Within PBEsol+DMFT at 600 K, paramagnetic, CoGa2Te4 (#82) (double counting: following, kelvin: 600) is found to have an Eg (DMFT, paramagnetic) of 1.3 eV, a largest long-lived local moment of the paramagnet along a single axis from dynamical mean-field theory of 2.8 μB and a maximum DMFT instantaneous local moment √⟨m_z²⟩ of 2.87 μB. LiCoBO3 (#2) (double counting: following, kelvin: 600) was studied in PBEsol+DMFT at 600 K, paramagnetic, where its Eg (DMFT, paramagnetic) equals 5.3 eV, its largest long-lived local moment of the paramagnet along a single axis from dynamical mean-field theory equals 2.9 μB and its maximum DMFT instantaneous local moment √⟨m_z²⟩ equals 2.90 μB.